* BiAsSeTe2 (R3m): MS2 (remark: doubtful: it includes the strain energy of another functional's geometry) ΔEf -0.14 eV/atom